Calculated properties

crystal & space group & system & method & remark & result & experimental value \\
\hline
PdAg4Zn5 & P4/mmm & (101) slab, d_slab = 12.1 Å & PBEsol & - & work function φ 4.25 eV & - \\
MnPdO4 & C2/m & sheet, 2 layers & r²SCAN+rVV10 & not the ground state & E_vac − E_CBM 6.60 eV & - \\
LaCoGe2 & Cmcm & (001) slab, d_slab = 12.6 Å & PBEsol & - & work function φ 3.90 eV & - \\
Ti4InGeN2 & P-6m2 & (11-20) slab, d_slab = 6.0 Å & r2SCAN & - & mean density of states in a window of roughly ±0.2 eV centred on E_F 0.527 states/eV per atom & - \\
Sr3Hg2Ge2 & Immm & - & LDA & - & theoretical band gap 0.00 eV & - \\
Mn & I-43m & - & PBEsol+DMFT & - & largest screened d-shell local moment in the paramagnetic phase 1.989 Bohr magnetons; maximum short-time (τ = 0) d-shell moment 2.757 Bohr magnetons & - \\
CdHg3Se4 & I-42m & gallium-for-cadmium substitution (Ga_Cd), sublattice concentration 1/4 & PBEsol & - & substitution energy E_sub 0.25 eV & - \\
LaAg3Al & I4mm & - & PBEsol & - & mean density of states in a window of roughly ±0.2 eV centred on E_F 0.686 states/eV per atom; Voigt–Reuss–Hill shear modulus 12.62 GPa; Young's modulus E in the Hill approximation 35.95 GPa; elastic constant C11 81.28 GPa; elastic constant C12 73.98 GPa; elastic constant C13 82.06 GPa & - \\
Ruddlesden–Popper Sr3Ti2O7 & - & - & HSE06 & - & theoretical band gap 3.46 eV & band gap = 3.2 eV (layered perovskite) \\
LaRhGeO & P4/nmm & (100) surface, 8.2 Å film & PBEsol & - & theoretical band gap 0.00 eV & - \\
Sc2IrCu & Fm-3m & neutral Sc-on-Ir antisite, 32-atom cell & r2SCAN & - & mean outward displacement of first-shell atoms from the defect site 0.138 Å; maximum displacement of a host atom from its unrelaxed position 0.166 Å & - \\
Y2Se2Te & Immm & - & PET-OMat-S (machine-learned potential) & - & Voigt–Reuss–Hill shear modulus 21.24 GPa; Young's modulus E in the Hill approximation 54.05 GPa; Poisson's ratio (Hill) 0.273; polycrystalline longitudinal sound velocity 3.781 km/s; speed of sound (shear waves, polycrystal) 2.114 km/s; Debye temperature from elastic constants 219.8 K & - \\
Ti4MnIr & P4/mmm & - & r2SCAN & doubtful & frequency of the lowest Γ-point optical mode (negative values denote imaginary frequencies) 101.5 cm⁻¹ & - \\
Ca5TaN4F2 & Amm2 & neutral calcium vacancy (V_Ca) (4-fold site), 36 atoms/cell & PBEsol & doubtful: a missing or small moment may come from starting with too little spin, or none & mean density of states in a window of roughly ±0.4 eV centred on E_F 0.092 states/eV per atom & - \\
Cs4AlGa3H8 & Cm & - & PBEsol & doubtful & average electron effective mass 0.27 mₑ & - \\
Hf4NbN4 & I4/m & - & HSE06 & - & theoretical band gap 0.00 eV & - \\
Pt4Ag2Se3S3 & P3m1 & - & PBEsol & - & volume per atom 18.9 Å3/atom & - \\
Co4AsSb3 & Pmm2 & neutral antimony vacancy (V_Sb) (site 3 of 3), 32-atom cell, μ_i = μ_i(pure element) & r2SCAN & doubtful: it includes the strain energy of another functional's geometry & E_f 2.76 eV & - \\
RbNbCl6 & R-3m & (11-20) slab, d_slab = 19.2 Å & r2SCAN & - & surface energy σ 0.05 J m-2 & - \\
SrRh2Zn2 & Fmmm & Cd substituting for Zn (5-fold site), 1 in 12 & r2SCAN & - & substitution energy E_sub 0.64 eV & - \\
FrNa2Cu3P2 & R-3m & Cs substituting for Fr, 1 in 4 & r²SCAN+SOC & doubtful: it includes the strain energy of another functional's geometry & substitution energy E_sub -0.15 eV & - \\
Ce4N2Se3 & C2/c & (010) slab, d_slab = 9.9 Å & PBEsol & - & average distance from each atom to its closest neighbor 2.427 Å; film thickness t from the outermost nuclear positions 8.256 Å; shortest interatomic distance 2.100 Å & - \\
Zr2ZnAl & I4/mmm & (100) slab, d_slab = 8.6 Å & r2SCAN & - & work function φ 3.79 eV & - \\
Sn3SeTe2 & P-3m1 & (11-20) slab, d_slab = 8.7 Å & N12-SX & - & E_vac − E_CBM 3.51 eV & - \\